Computed values

Calculations on [Mn(NH3)5(H2O)]³⁺(aq) (octahedral, quintet) with B3LYP-D4/C-PCM with no outer waters yield a max. harmonic vib. freq. of 3824 1/cm.